{"compound": "Sc7SbS5", "space_group": "Cmcm", "method": "r2SCAN+rVV10", "shear elastic modulus [GPa]": 51, "elastic modulus [GPa]": 130}
{"compound": "Pd2Ag2Al", "space_group": "I4/mmm", "method": "PBEsol", "shear elastic modulus [GPa]": 52, "elastic modulus [GPa]": 140}
{"compound": "triclinic Y2Ga3Al3(BO3)8", "space_group": "#1", "method": "r2SCAN", "shear elastic modulus [GPa]": 79, "elastic modulus [GPa]": 210}
{"compound": "Ga2GeSe", "space_group": "I-42d", "method": "r2SCAN+rVV10", "shear elastic modulus [GPa]": 36, "elastic modulus [GPa]": 90}
{"compound": "orthorhombic intermetallic YZr2Ga", "space_group": "#63", "method": "r2SCAN+rVV10", "shear elastic modulus [GPa]": 33, "elastic modulus [GPa]": 87}
{"compound": "HfTi2N3", "space_group": "Immm", "method": "r2SCAN", "shear elastic modulus [GPa]": 179, "elastic modulus [GPa]": 442}
{"compound": "orthorhombic Nd3Se2I5", "space_group": "#62", "method": "r2SCAN+rVV10", "shear elastic modulus [GPa]": 14, "elastic modulus [GPa]": 39}
{"compound": "orthorhombic ScNiSi (scandium nickel silicide)", "space_group": "#62", "method": "r2SCAN+rVV10", "shear elastic modulus [GPa]": 80, "elastic modulus [GPa]": 203}
{"compound": "antiperovskite Ni3ZnN", "method": "r2SCAN", "shear elastic modulus [GPa]": 77, "elastic modulus [GPa]": 206}
{"compound": "trigonal ordered EuIn1.5Al0.5", "space_group": "#156", "method": "r2SCAN", "shear elastic modulus [GPa]": 38, "elastic modulus [GPa]": 89}
{"compound": "Sc2Fe3Au", "space_group": "R-3m", "method": "r2SCAN", "shear elastic modulus [GPa]": 58, "elastic modulus [GPa]": 150}
{"compound": "Au6CdIn", "space_group": "Amm2", "method": "r2SCAN", "shear elastic modulus [GPa]": 18, "elastic modulus [GPa]": 51}
{"compound": "monoclinic WCo23Rh24As24 (tungsten cobalt rhodium arsenide)", "space_group": "#6", "method": "r2SCAN", "shear elastic modulus [GPa]": 59, "elastic modulus [GPa]": 162}
{"compound": "Ca2MgGe2", "space_group": "C2/m", "method": "r2SCAN", "shear elastic modulus [GPa]": 37, "elastic modulus [GPa]": 90}
{"compound": "orthorhombic Nb5InC2 (niobium indium carbide)", "space_group": "#71", "method": "r2SCAN", "shear elastic modulus [GPa]": 83, "elastic modulus [GPa]": 220}
{"compound": "triclinic RhTi7(CO3)16", "space_group": "#2", "method": "r2SCAN", "shear elastic modulus [GPa]": 30, "elastic modulus [GPa]": 72}